Simulation summary

LiTlTiF6 (space group P312), +3% biaxial strain in the (0001) plane by SevenNet-0 (machine-learned potential) => volume per atom 17 Å^3/atom
rhombohedral AlBa2Co (space group R3m) by GGA-PBEsol => lowest zone-centre optic mode frequency (negative when imaginary) 39.21 cm⁻¹
monoclinic C14H24Ge2 (space group C2/m), at p = 1 GPa by PET-MAD-S 1.6+D3(BJ) (machine-learned potential) => volume per atom 9 Å^3/atom
C10H6Cl2N2S2 (space group P-1), at 2 GPa by DD-r2SCANH => theoretical band-gap energy 4.0 eV
HfTa4W5 (space group P4/mmm), +1.2% shear strain between [100] and [001] by PET-OMAD-S (machine-learned potential) => strain energy 0.409 meV per atom, shear stress σ_s 0.653 GPa
orthorhombic F8GaNb (space group Cmmm) by HSE06+D3 (remark: doubtful: two programs disagree under rev-vdW-DF2) => volume per atom 13 Å^3/atom
NpH3 (space group P-3m1), +2.4% biaxial strain in the (0001) plane by GGA-PBEsol => theoretical band-gap energy 0.0 eV
orthorhombic ordered Al0.25Ga0.75N (space group Amm2) by GGA-PBEsol => volume per atom 12 Å^3/atom
monoclinic Al2O7Ti2 (space group C2/c), +1.5% [001] uniaxial strain by HSE06+BSE => E_b^exc of the direct-exciton ground state 1.494 eV, lowest dipole-allowed exciton energy 3.958 eV, n_BSE(589 nm) 2.016
C20H24N4O10 (space group P-1) by GW (G₀W₀@r2SCAN) => theoretical direct band gap 4.261 eV
trigonal Au2Ca3Sb4Zn2 (space group P-3m1), biaxially strained by -1.2% in the (0001) plane by GGA-PBEsol => volume per atom 25 Å^3/atom
trigonal PtS6Sn2 (space group P-3m1) by revTPSS => reciprocal of the direction-averaged inverse hole effective mass 2.330 mₑ
Ti6O (space group P-31m), +2% uniaxial strain along [0001], other dimensions held by MGGAC => density of states N(E) averaged over approximately E_F ± 0.2 eV 0.659 states/eV per atom
monoclinic C6H11Cl3O2 (space group P21/c), at p = 4 GPa by DD-RSH-CAM => theoretical band-gap energy 9.3 eV
Rh (space group R-3m), at 6 GPa by r²SCAN => length of lattice vector a 2.675 Å, c-axis lattice parameter 19.64 Å, density ρ 12.63 g/cm^3, average distance from each atom to its closest neighbor 2.664 Å, minimum distance from Rh to its nearest neighbors 2.664 Å, longest Rh–neighbour distance in the first coordination sphere 2.692 Å [measured: Rh (Fm-3m) at ambient pressure: density 12450 kg/m³ (300 K)]
cubic Li6LuSe8 (space group Fm-3m) by r²SCAN => lowest zone-centre optic mode frequency (negative when imaginary) -133.0 cm⁻¹
monoclinic AlAs3BGa (space group Cm) by MS0 (remark: doubtful) => electron effective mass m* 0.29 mₑ
monoclinic Hf3Mn2Si4 (space group C2/m), biaxially strained by +0.75% in the (001) plane by OFR2 => density of states N(E) averaged over approximately E_F ± 0.2 eV 0.525 states/eV per atom
monoclinic Mo3TaW (space group Cm), biaxially strained by -3.6% in the (001) plane, cell otherwise fixed by r²SCAN => density of states N(E) averaged over approximately E_F ± 0.2 eV 0.427 states/eV per atom, strain energy 87.83 meV per atom, direction-averaged in-plane stress σ_ip (positive for tension) -26.02 GPa
tetragonal perovskite barium titanium oxide, -1.2% [110] uniaxial strain by GGA-PBEsol => relative permittivity ε_r (electronic contribution, averaged over directions) 6.217, long-wavelength index of refraction (isotropic average) 2.493 [measured: unstrained BaTiO3 (P4mm): electronic permittivity 5.4, refractive index 2.4 (average)]
TaS2 (space group R-3m) by r2SCAN+D3(BJ) => length of lattice vector a 3.363 Å, c-axis lattice parameter 18.12 Å, density ρ 6.878 g/cm^3, average distance from each atom to its closest neighbor 2.465 Å, minimum distance from S to its nearest neighbors 2.465 Å, longest S–neighbour distance in the first coordination sphere 2.465 Å [measured: TaS2 (phase not stated): density 6.86 g/cm³]
monoclinic Mn6S4SeTe (space group Cm), lattice fixed to that of Cd6S4SeTe by r²SCAN => theoretical band-gap energy 0.6 eV
trigonal STe3VW (space group P3m1), ferromagnetic by LDA => theoretical band-gap energy 0.0 eV
orthorhombic Se4TiW (space group Cmmm) by GGA-PBEsol => volume per atom 21 Å^3/atom